DFT results

* BiIn3Te6 in P21/m, Sn on Bi's site, in the growth that favours it most: r2SCAN+rVV10 with HSE06 band edges (remark: further charges may be stable) formation energy E_f of the defect with charge -1 for a Fermi level at the top of the valence band -0.01 eV